DFT results

Calculations on La6Ge2SbSe3 in C2/m with r2SCAN+rVV10 yield an absorption of a small sphere in water (400 to 700 nm) of 13 μm²/μm³ and an absorption of a small sphere in water (700 to 1350 nm) of 6.6 μm²/μm³.
With r2SCAN meta-GGA, we obtain for PdAu2Bi in P4/mmm an absorption of a small sphere in water (400 to 700 nm) of 14 μm²/μm³ and an absorption of a small sphere in water (700 to 1350 nm) of 4.3 μm²/μm³.
With r2SCAN meta-GGA, we obtain for SrRuIrSn2 in P4/nmm an absorption of a small sphere in water (400 to 700 nm) of 24 μm²/μm³ and an absorption of a small sphere in water (700 to 1350 nm) of 5.5 μm²/μm³.
Calculations on Hf4Co4Si7 in I4/mmm with r2SCAN meta-GGA yield an absorption of a small sphere in water (400 to 700 nm) of 13 μm²/μm³ and an absorption of a small sphere in water (700 to 1350 nm) of 6.3 μm²/μm³.
With r2SCAN meta-GGA, we obtain for CuAg5 in C2/m an absorption of a small sphere in water (400 to 700 nm) of 43 μm²/μm³ and an absorption of a small sphere in water (700 to 1350 nm) of 0.43 μm²/μm³.
With r2SCAN meta-GGA, we obtain for Sc3NiRh2Ga3 in P-62m an absorption of a small sphere in water (400 to 700 nm) of 16 μm²/μm³ and an absorption of a small sphere in water (700 to 1350 nm) of 5.6 μm²/μm³.
Calculations on TbZrSb in I4/mmm with r2SCAN+rVV10 yield an absorption of a small sphere in water (400 to 700 nm) of 16 μm²/μm³ and an absorption of a small sphere in water (700 to 1350 nm) of 7.9 μm²/μm³.
Calculations on Ca4Pt2AgAu in R-3m with r2SCAN meta-GGA yield an absorption of a small sphere in water (400 to 700 nm) of 28 μm²/μm³ and an absorption of a small sphere in water (700 to 1350 nm) of 7.1 μm²/μm³.
With r2SCAN meta-GGA, we obtain for CaFe5As3 in P21/m an absorption of a small sphere in water (400 to 700 nm) of 17 μm²/μm³ and an absorption of a small sphere in water (700 to 1350 nm) of 5.3 μm²/μm³.
With r2SCAN meta-GGA, we obtain for Mg3Pd4As in R-3m an absorption of a small sphere in water (400 to 700 nm) of 23 μm²/μm³ and an absorption of a small sphere in water (700 to 1350 nm) of 5.2 μm²/μm³.
Calculations on antifluorite Ir2P with r2SCAN meta-GGA yield an absorption of a small sphere in water (400 to 700 nm) of 18 μm²/μm³ and an absorption of a small sphere in water (700 to 1350 nm) of 6.3 μm²/μm³.
With r2SCAN meta-GGA, we obtain for Ba2GaSn2 in C2/m an absorption of a small sphere in water (400 to 700 nm) of 12 μm²/μm³ and an absorption of a small sphere in water (700 to 1350 nm) of 4.3 μm²/μm³.
With r2SCAN meta-GGA, we obtain for ScIrSb in Pnma an absorption of a small sphere in water (400 to 700 nm) of 13 μm²/μm³ and an absorption of a small sphere in water (700 to 1350 nm) of 6.7 μm²/μm³.
Calculations on La4Ag3Ga in P4/mmm with r2SCAN meta-GGA yield an absorption of a small sphere in water (400 to 700 nm) of 23 μm²/μm³ and an absorption of a small sphere in water (700 to 1350 nm) of 5.9 μm²/μm³.
With r2SCAN meta-GGA, we obtain for PdPt4Se8 in R-3m an absorption of a small sphere in water (400 to 700 nm) of 17 μm²/μm³ and an absorption of a small sphere in water (700 to 1350 nm) of 6.1 μm²/μm³.
With r2SCAN meta-GGA, we obtain for Ta5Cu in Cmmm an absorption of a small sphere in water (400 to 700 nm) of 15 μm²/μm³ and an absorption of a small sphere in water (700 to 1350 nm) of 3.9 μm²/μm³.